| formula | symmetry | system | theory | static εr |
|---|---|---|---|---|
| Al2BaO4 | P6322 | +5.4% shear strain between [1-100] and [0001] | GGA-PBEsol | 12 |